First-principles data

We ran HSE06 on Cs2NaCrCl6 (space group Fm-3m) (anion: Cl) and found that its reaction energy for hydrolysis to HCl is 0.19 eV per H₂O.